amorphous In2O3, O atom (bonded to 5 In; 2.95 Å from the defect) at an O vacancy (charge 0; the missing O was bonded to 3 In; nearest metals In at 1.5 Å, In at 1.8 Å, In at 3.0 Å, In at 3.6 Å and In at 3.7 Å)
functional: DFT (r2SCAN)
remark: not checked against measurements; a learned potential made the glass; with the core hole its sign may differ
initial-state chemical shift of the O 1s binding energy from its mean in the defect-free film: 0.25 eV
initial-state ΔBE(O 1s) vs. the same atom without the defect: -0.02 eV

interstitial O2 molecule in a-InGaZnO of composition In:Ga:Zn = 1:1:4, charge 0, as a triplet O2 molecule, with O bonded to no metal, and O bonded to Zn at 2.38 Å
functional: DFT (r2SCAN)
remark: a learned potential made the glass
d_O–O: 1.230 Å
highest defect-mode frequency in the harmonic, fixed-host approximation: 1380 cm^-1
mean Bader charge on those oxygen atoms: -0.14 e

ligand-exchange equilibrium [Ge(OH)5]⁻ + C4H6O6 ⇌ [Ge(C4H4O6)(OH)3(H2O)]⁻ + H2O in water, ligand, in any protonation state: L-tartrate
functional: ωB97M-V/SMD//B3LYP-D4 with 12 explicit outer waters
remark: not checked against measurements, and ωB97M-V/SMD's mean absolute error on binding constants is 1.8 log units
common logarithm of the reaction equilibrium constant at 25 °C: 11.9
standard Gibbs free energy change for the reaction at 25 °C: -67.8 kJ/mol

C2H2 on Si(100)-(2×1) where every dimer carries one OH on one atom and one H on the other, the OH always on the same side of the row, molecular adsorption, coverage 0.85 nm⁻²
functional: r2SCAN+rVV10
remark: at best metastable, as a reacted form is lower in r2SCAN+rVV10
adsorbate-induced shift of the vacuum level: -0.05 eV

alpha-Al2O3, H_i-La_Al, charge state +1, C1 symmetry
functional: PBEsol at r2SCAN's lattice
H-O bond distance at the defect site: 1.010 Å
d(H···O) from the defect H to the closest acceptor it faces: 1.699 Å

shorted metal-ferroelectric-metal structure of Pca2_1 Hf0.5Zr0.5O2(001) with V-terminated VN(111) as top and bottom electrodes, cation-ordered monodomain film of 8 cation layers, rocksalt VN electrodes strained to the film lattice, sharp interfaces, P relative to cubic fluorite
functional: r2SCAN+rVV10
remark: not checked against measurements
lower principal epitaxial strain of the electrode on the film (tensile positive): 4.3 %
algebraically larger principal strain of the electrode made commensurate with the film (compression negative): 4.5 %

amorphous InGaZnO4, O atom (bonded to 2 In and 1 Zn; 3.31 Å from the defect) at an O vacancy (charge 0; the missing O was bonded to 2 Ga and 2 Zn; nearest metals Ga at 1.4 Å, Zn at 1.6 Å, Zn at 2.3 Å, Ga at 2.4 Å and Zn at 3.5 Å)
functional: HSE06 on r2SCAN geometries
remark: such values missed their lab check; a learned potential made the glass
C_Q(¹⁷O): 4.78 MHz

zinc-blende InAs in F-43m, Ca on In's site, charge -1
functional: DFT (PBEsol)
d(Ca–As) for the 4 closest As atoms: 2.77 Å

N on O's site with added F near the interface of amorphous SiO2 on amorphous InGaZnO4 (model 2), 1.5 Å into the amorphous InGaZnO4 from interface 1
functional: HISS
remark: one site in one model; includes a wider rearrangement of the stack; not checked against measurements
binding energy of F relative to a free F atom (positive if bound), charge state +2 before and after binding: 3.67 eV
binding energy of F relative to a free F atom (positive if bound), charge state +1 before and after binding: 3.11 eV
binding energy of F relative to a free F atom (positive if bound), charge state 0 before and after binding: 3.91 eV
fluorine binding energy (positive when bound, relative to the free atom) for a midgap Fermi level in amorphous InGaZnO4: 3.35 eV
energy required to remove the F atom to a free atom, with the Fermi level at the CBM of amorphous InGaZnO4: 3.91 eV

HfZrO4 in Cmmm, Sc on Hf's site
functional: hybrid DFT (HSE06)
nearest-neighbor Sc-O distance (charge state +1): 1.98 Å
scandium displacement from the lattice site in the +1 charge state: 0.30 Å
nearest-neighbor Sc-O distance (charge state -1): 2.11 Å
scandium displacement from the lattice site in the -1 charge state: 0.00 Å

2H-MoSe2 (P63/mmc) with 12.5% of the Mo atoms replaced by Nb (2.0×10²¹ cm⁻³), ordered uncharged dopants in a bulk layered crystal, r2SCAN+rVV10-optimized lattice of the undoped material, spin-orbit effects ignored
functional: r2SCAN on r2SCAN+rVV10 geometries
remark: the same calculation in HSE06 missed its lab check
optical (conductivity) effective mass of holes in the c direction (undoped host, RBA, same carrier density): 1.53 m_0
optical mass for E ⊥ c in the rigid-band model of the undoped crystal at matched hole density: 0.905 m_0

gas-phase reaction Mg(NiPr2)2 → MgH(NiPr2) + iPrN=CMe2
functional: PBE0-D3(BJ)
remark: not checked against measurements; the saddle lies below the separated products
single-step barrier height in enthalpy at 298 K: 113.7 kJ/mol
ΔS^‡ for one step at 298 K, 1 bar: -10 J/(mol K)